Calculated properties

rhombohedral PdAu (R3̄m), neutral V_Au, +1% biaxial strain in the (0001) plane (cubic {111}), 32-atom supercell, Au-rich conditions / GGA-PBEsol (remark: doubtful) / formation energy 1.5 eV
trigonal In₂Ga₃AlN₆ (P3m1), neutral V_N (site 1 of 6), 48-atom simulation cell, with respect to the elemental phases / optB88-vdW (remark: doubtful: it includes the strain energy of another functional's geometry) / formation energy 2.9 eV
TlGaSSe (P3m1), neutral Se vacancy (next to 3 Tl), 32-atom cell, from the pure elements / PBE+D3 (remark: doubtful: it includes the strain energy of another functional's geometry) / formation energy 1.0 eV
Ga3Al2P5 (Cm), neutral Al-on-Ga antisite (site 1 of 3), 30-atom cell, from the pure elements / PET-OMat-S (machine-learned potential) / formation energy -0.4 eV
trigonal ordered WS₁.₅Se₀.₅ (P3m1), neutral Oᵢ, 36-atom simulation cell, with respect to the elemental phases / PBE+D3(BJ) / formation energy 0.9 eV
trigonal VMo₃N₄ (P3̄m1), neutral Vac_N (next to 6 Mo), 32-atom simulation cell, with respect to the elemental phases / GGA-PBEsol / formation energy 1.8 eV
monoclinic SnGeSiN₄ (Pm), neutral V_N (site 4 of 8), 28-atom simulation cell, with respect to the elemental phases / GGA-PBEsol / formation energy 4.9 eV
orthorhombic Li₂CuO₂ (Immm), neutral V_O, 25-atom simulation cell, with respect to the elemental phases / rSCAN (remark: doubtful: it includes the strain energy of another functional's geometry) / formation energy 2.5 eV